DFT results

| formula | system | method | remark | base-10 logarithm of the uptake rate on Ru(0001) relative to SiO2 at 150 °C | base-10 logarithm of the uptake rate on Ru(0001) relative to SiO2 at 250 °C | base-10 logarithm of the uptake rate on Ru(0001) relative to SiO2 at 350 °C |
|---|---|---|---|---|---|---|
| bare ruthenium(0001) versus amorphous SiO2, OH coverage 4.1 nm⁻² | initial uptake of tricarbonyl(2,3-dimethylbutadiene)ruthenium after the inhibitor bis(dimethylamino)dimethylsilane (100 Pa; a layer with a one-molecule gap in each cell wherever it stays), at 10 Pa precursor | transition-state theory on optB88-vdW//r²SCAN+rVV10 (no better than guessing on published processes) | r2SCAN+rVV10 missed its lab check on sticking probabilities; first steps on ideal surfaces, not a film's selectivity; one patch of a glass that a learned potential made; the slab has a lower form; this approach missed its lab check on selectivity; uptake on Ru(0001) may be too high; uptake on SiO2 may be too high | 21.2 | 18.6 | 16.8 |